DFT results

compound & system & functional & WBO(Ca–O, ligand sulfuryl) & minimum Ca–water Wiberg bond order & largest Ca–O(water) Wiberg bond index & Wiberg index for the calcium–hydroxide bond \\
\hline
[Ca(SO$_{4}$)(OH)(H$_{2}$O)$_{5}$]⁻ anion in water & distorted pentagonal bipyramidal, singlet, ligand bound by 1 sulfuryl O; ligand, in any protonation state: sulfate & ωB97M-V/SMD//B3LYP-D4 with no outer waters & 0.08 & 0.04 & 0.07 & 0.05 \\